polar orthorhombic (Pca21) ZrO2 with Fe on 6.25% of the cation sites and compensating vacancies on 1.56% of the O sites, stress-free, one quasi-random Zr30Fe2O63 cell, lowest unconstrained path found for polarization reversal in 32 formula units by GGA-PBEsol (remark: not checked against measurements) => ferroelectric switching energy barrier 28.7 meV per formula unit